Simulation summary

indium gallium iron telluride In2GaFeTe6 (space group P-6m2)
functional: DFT (PBEsol)
density of states within about 0.2 eV of the Fermi energy: 0.613 states/eV per atom
spin polarization P close to the Fermi level: -23.91 %
maximum site-projected spin moment: 2.175 μB

platinum cobalt silicide PtCoSi (space group Pm)
functional: DFT (PBEsol)
density of states within about 0.2 eV of the Fermi energy: 0.749 states/eV per atom
spin polarization P close to the Fermi level: -38.89 %
maximum site-projected spin moment: 0.938 μB

lanthanum gold silicide LaAu2Si2 (space group I4/mmm)
functional: MS2
density of states within about 0.2 eV of the Fermi energy: 0.262 states/eV per atom

NiAs-type VS
functional: LDA+SOC
density of states within about 0.2 eV of the Fermi energy: 0.775 states/eV per atom
average v_F: 3.354 10⁵ m/s

Li-Ni-Al compound LiNiAl2 (space group Fm-3m), keeping the LiIrAl2 lattice
functional: DFT (PBE)
density of states within about 0.2 eV of the Fermi energy: 0.269 states/eV per atom
average v_F: 9.018 10⁵ m/s
maximum site-projected spin moment: 0.000 μB

Mn-Fe-Pd compound MnFePd6 (space group P4/mmm)
functional: PW91
density of states within about 0.2 eV of the Fermi energy: 0.745 states/eV per atom
spin polarization P close to the Fermi level: -15.25 %
maximum site-projected spin moment: 3.867 μB

TaMoSe2Te2 (space group P-6m2)
functional: DFT (PBEsol)
density of states within about 0.2 eV of the Fermi energy: 0.845 states/eV per atom

hafnium tungsten titanium nitride Hf2WTi2N5 (space group Imm2)
functional: DFT (PBE)
density of states within about 0.2 eV of the Fermi energy: 0.474 states/eV per atom

ZnGeN2 (space group P3m1), keeping the ZnSnN2 lattice
functional: DFT (PBEsol)
density of states within about 0.2 eV of the Fermi energy: 0.086 states/eV per atom
Hill shear modulus: 59.94 GPa
Young's modulus (Voigt–Reuss–Hill average): 138.8 GPa
C11: 152.9 GPa
C12: 43.23 GPa
C13: 15.69 GPa

CoHfF6 (space group Fm-3m)
functional: DFT (PBEsol)
remark: doubtful: the run may have ended in a false, metastable or unconverged electronic or spin state
density of states within about 0.2 eV of the Fermi energy: 0.949 states/eV per atom

Na (space group Im-3m)
functional: DFT (PBE)
density of states within about 0.2 eV of the Fermi energy: 0.464 states/eV per atom
average v_F: 10.61 10⁵ m/s
Hill shear modulus: 2.70 GPa
Young's modulus (Voigt–Reuss–Hill average): 7.26 GPa
C11: 8.67 GPa
C12: 7.31 GPa
measured: shear modulus = 2.53 GPa (bcc, 298 K), Young's modulus = 6.8 GPa (bcc), C11 = 7.59 GPa (bcc), C12 = 6.22 GPa (bcc, single crystal)

In2Ga2N3As (space group P3m1)
functional: DFT (LDA)
remark: doubtful: the k-mesh, or the interpolation on it, may be too coarse
density of states within about 0.2 eV of the Fermi energy: 0.193 states/eV per atom

1T-NbSe2 (space group P-3m1), -1% biaxial strain in the (0001) plane
functional: PBE+D3(BJ)
density of states within about 0.2 eV of the Fermi energy: 0.532 states/eV per atom
average v_F: 5.329 10⁵ m/s
elastic strain energy: 2.157 meV atom⁻¹
⟨σ_∥⟩ (tension positive): -1.801 GPa

Zr2VCN2 (space group P-3m1), keeping the Ti2VCN2 lattice
functional: DFT (PBEsol)
remark: doubtful
density of states within about 0.2 eV of the Fermi energy: 0.326 states/eV per atom

thallium bismuth chromium oxide TlBiCr2O6 (space group Pmm2), keeping the TlBiMo2O6 lattice
functional: TPSS
density of states within about 0.2 eV of the Fermi energy: 0.417 states/eV per atom
spin polarization P close to the Fermi level: 87.43 %
maximum site-projected spin moment: 2.213 μB

CsCl-type MgSc, [110] axis strained uniaxially by +1%
functional: DFT (PBEsol)
density of states within about 0.2 eV of the Fermi energy: 1.241 states/eV per atom
average v_F: 3.016 10⁵ m/s
elastic strain energy: 0.424 meV atom⁻¹
σ_uniaxial (tensile > 0): 0.654 GPa